compound, system, functional, theoretical smallest valence-to-conduction band gap at the same k-point [eV]
In2TeSe, sheet, HSE06 hybrid DFT, 1.917